Computed values

With r²SCAN, we obtain for Mo1 Nb2 Zn1 (P4/mmm) a volume per atom of 16 Å³/atom.

Calculations on H2 La2 S1 Se1 (P-3m1) (on the lattice of Y2SSeH2) with G0W0+BSE yield a refractive index at λ = 589 nm from the Bethe–Salpeter equation of 2.830.

Calculations on Bi2 Cu1 O6 Ru1 (R3) (at 2 GPa) with r²SCAN (remark: not the ground state; without LO-TO splitting) yield an ω_max(Γ) of 595 cm-1.

Calculations on Co1 Mo4 Nb6 Ru1 (I4/mmm) with HSE yield a heat of formation of -0.2 eV atom⁻¹.